Task: estimate the HSE06 hybrid DFT result for P on S's site in GeS2 (space group P42/nmc).
Answer: donor level (0/1+) above Ev 1.17 eV, donor level (0/1+) below Ec 1.09 eV, acceptor level (1−/0) above Ev 1.67 eV and acceptor level (1−/0) below Ec 0.60 eV

Task: estimate the r2SCAN with HSE06 band edges result for the V_Na defect in NASICON-type NaHf₂As₃O₁₂ (remark: further charges may be stable).
Answer: acceptor level (1−/0) above Ev 1.23 eV and acceptor level (1−/0) below Ec 4.96 eV

Q: What does r2SCAN meta-GGA give for a random alloy of Cu2Cd0.5Zn0.5GeS4 (space group Pmn21)?
A: The average nearest-neighbor distance d(Cd–S) is 2.54 Å and the average nearest-neighbor distance d(Zn–S) is 2.36 Å.

Task: estimate the r2SCAN+rVV10 with HSE06 band edges result for the Si_Ga defect in ordered GaSb₀.₇₅As₀.₂₅ (space group I4̄2m, tetragonal) (at the defect's most favorable μ limit).
Answer: defect formation energy at mid-gap 0.72 eV